Task: estimate the r2SCAN+rVV10 result for CuAsO3 (#51).
Answer: states at the Fermi level 0.058 per eV per atom

Task: estimate the r2SCAN result for ScCoGe3 (Cmmm).
Answer: states at the Fermi level 0.50 per eV per atom

Task: estimate the r2SCAN result for V2Ru2Ge (#166).
Answer: states at the Fermi level 0.44 per eV per atom

Q: What does r2SCAN give for Ca3Ga2Sn2 (#71)?
A: The states at the Fermi level is 0.25 per eV per atom.

Task: estimate the r2SCAN result for ScGa4 (#74).
Answer: states at the Fermi level 0.29 per eV per atom

Q: What does r2SCAN+rVV10 give for Y4Bi2Sb (I-42d)?
A: The states at the Fermi level is 0.42 per eV per atom.

Q: What does r2SCAN give for V2Ni3Pd (#25)?
A: The states at the Fermi level is 0.82 per eV per atom.

Task: estimate the r2SCAN result for Sc5Co2Sn (I4/mcm).
Answer: states at the Fermi level 0.63 per eV per atom

Q: What does r2SCAN give for Sr3Pd4In4 (I-43m)?
A: The states at the Fermi level is 0.26 per eV per atom.

Task: estimate the r2SCAN result for MgAu8 (#139).
Answer: states at the Fermi level 0.32 per eV per atom

Q: What does r2SCAN give for Sc8As4S3 (C2/m)?
A: The states at the Fermi level is 0.47 per eV per atom.

Task: estimate the r2SCAN result for CuZn2GeSe4 (#121).
Answer: states at the Fermi level 0.46 per eV per atom